First-principles data

- BiAsPI in P3m1, trigonal: DFT-LDA (remark: doubtful: it includes the strain energy of another functional's geometry) formation energy from the elements -0.18 eV per atom